Formula & Symmetry & Method & Remark & Result \\
\hline
ordered W0.5Mo0.5Rh & No. 47 & LAK & - & electronic density of states near the Fermi level (within about 0.2 eV) 0.483 states/eV per atom \\
CsRb2YI6 & No. 146 & DFT-PBEsol & doubtful & orientationally averaged effective hole mass (harmonic average) 4.848 mₑ \\
K2CaMg2Te4 & C2/m & DFT-r2SCAN & - & theoretical density 3.580 g cm⁻³; mean nearest-neighbour (NN) spacing 2.994 Å; lattice parameter along the a axis 17.17 Å; b-axis lattice constant 4.546 Å; c-axis length 8.552 Å; lattice parameter β (conventional cell) 109.7 ° \\
MgCu2Ga & P4/mmm & DFT-PBEsol & without LO-TO splitting & maximum zone-center phonon frequency (no LO-TO splitting) 302 cm-1 \\
BaZnSi3 & No. 119 & optB86b-vdW & - & electronic density of states near the Fermi level (within about 0.2 eV) 0.359 states/eV per atom \\
Ca2CuO2Br & No. 166 & DFT-r2SCAN & doubtful & conduction-band effective mass 1.07 mₑ \\
aluminum orthoarsenate & No. 216 & DFT-PBEsol & - & G_VRH 31.26 GPa; VRH Young's modulus 85.45 GPa; elastic modulus C11 128.4 GPa; elastic modulus C12 95.85 GPa; elastic modulus C44 48.27 GPa \\
Co2Al3 & No. 164 & AM05 & - & volume 13 Å³/atom \\